An O atom (neighbours Zn at 1.87 Å (which has 4 O), Zn at 1.99 Å (4 O), Zn at 2.06 Å (5 O), In at 2.24 Å (5 O)) in a-InGaZnO₄ at a low density of 4.75 g/cm³ (quenched structure 3, no defects) was studied in HSE06 ΔSCF on r2SCAN geometries (remark: not checked against measurements; a learned potential made the glass), where its O 1s BE shift vs. mean O BE of the defect-free film equals -0.34 eV. Within r2SCAN ΔSCF on r2SCAN+rVV10 geometries, an O atom (in CO2; bonded to C) of reacted CO2 (inserted into a surface Si-O bond) on a-SiO₂ functionalized with OH at 4.1 groups/nm² (surface coverage 0.69 nm⁻²) (remark: not checked against measurements; one small patch, and a learned potential made the glass; the surface is metastable, as it has a lower form; other products may be lower) is found to have a ΔE_B(O 1s) relative to C-bonded O in CO₂ gas of -3.02 eV, an initial-state component of the O 1s binding energy shift with respect to O bound to C in gaseous CO₂ of -1.22 eV and a screening term in ΔE_B(O 1s) relative to C-bound O in CO₂(g) of -1.80 eV.